First-principles data

According to DFT (r2SCAN), a Hf_i center in monoclinic hafnium oxide in P2_1/c (net spin 1 μB at charge +1 and 0 μB at charge 0, in a metastable form at charge 0) (remark: the host also self-traps holes; such energies were too low in their lab check) has a vertical emission energy if radiative (hole capture at charge 0) of 3.13 eV.